Simulation summary

r2SCAN+U gives the Ba3MnNb2O9(01-12) surface (P-3m1, #164) (a half layer of O termination above BaNbO) a surface energy of 0.91 J/m².

r2SCAN meta-GGA predicts that the ordered W0.5Mo0.5(111) surface (Fd-3m, #227) (Mo termination above W) has a surface energy of 3.42 J/m².

r2SCAN meta-GGA predicts that the (10-10) surface of V3GaC2 (P63/mmc) (ending in 0.5 Ga (out of VGa) over V (out of VC), C (out of VC), VGa0.5 (out of VGa) and VC) has a surface energy of 2.02 J/m².

r2SCAN meta-GGA predicts that the ZrCuSi(100) surface (Pnma, #62) (a half layer of Zr termination above a half layer of Zr and Cu) has a surface energy of 2.24 J/m².

r2SCAN meta-GGA gives the antifluorite Mg2Ge(110) surface (Mg2Ge termination above Mg2Ge) a surface energy of 0.88 J/m².

r2SCAN meta-GGA predicts that the ordered Ba0.5Sr0.5Mg(111) surface (Fm-3m, #225) (a half layer of Sr termination above Mg) has a surface energy of 0.59 J/m².

r2SCAN meta-GGA gives the Eu2BiS4(101) surface (Pnma, #62) (S termination above Bi and Eu) a surface energy of 0.59 J/m².

r2SCAN+U gives the LaMnTeO6(001) surface (C2/c, #15) (a half layer of La termination above O) a surface energy of 1.26 J/m².

r2SCAN+rVV10 gives the (0001) surface of Nb3Cl8 (P-3m1) (ending in Cl over 3 Cl) a surface energy of 0.14 J/m².

r2SCAN+rVV10 predicts that the Tl2CS3(001) surface (C2/c, #15) (S termination above Tl) has a surface energy of 0.38 J/m².

r2SCAN meta-GGA predicts that the MnPtAl(0001) surface (P6_3/mmc, #194) (a half layer of Mn termination above PtAl) has a surface energy of 1.45 J/m².

r2SCAN meta-GGA predicts that the CuMg2O3(001) surface (C2/m, #12) (Mg termination above O) has a surface energy of 1.09 J/m².

r2SCAN meta-GGA gives the Ta3Zn2N(110) surface (P4_132, #213) (2 Ta termination above 2 Zn) a surface energy of 2.57 J/m².

r2SCAN meta-GGA gives the monoclinic Ni4B3(110) surface (B termination above B and 2 Ni) a surface energy of 2.19 J/m².

r2SCAN meta-GGA predicts that the Ba2CrO5(001) surface (C2/m, #12) (O termination above CrO) has a surface energy of 0.27 J/m².

r2SCAN meta-GGA gives the LaOS(110) surface (Cmce, #64) (La termination above S) a surface energy of 0.97 J/m².

r2SCAN meta-GGA predicts that the TlTaS3(101) surface (Pnma, #62) (Tl (out of TlS2) termination above S, Tl, 2 S (out of TlS2) and Ta) has a surface energy of 0.23 J/m².

r2SCAN meta-GGA gives the Sc2Ge3(010) surface (Immm, #71) (Ge termination above Sc2Ge) a surface energy of 0.89 J/m².

r2SCAN meta-GGA gives the Ti3VC3(010) surface (Cmcm, #63) (Ti termination above Ti2C3) a surface energy of 1.95 J/m².

r2SCAN meta-GGA gives the Pd5Ge(001) surface (C2/m, #12) (a half layer of Pd termination above Pd) a surface energy of 1.57 J/m².

r2SCAN+U gives the SrTi4O8(001) surface (C2/m, #12) (a half layer of Sr termination above 4 O) (remark: The ionisation energy lies outside the usual range, so it may be wrong) a surface energy of 0.65 J/m².

r2SCAN meta-GGA gives the Zr2NiAl3(01-12) surface (R-3m, #166) (a half layer of Al termination above Zr) a surface energy of 2.08 J/m².

r2SCAN+rVV10 predicts that the PtGeSeS2(100) surface (C2/m, #12) (S termination above PtS) has a surface energy of 0.18 J/m².

r2SCAN meta-GGA predicts that the CaZn2As2(0001) surface (P-3m1, #164) (Zn termination above As) has a surface energy of 0.51 J/m².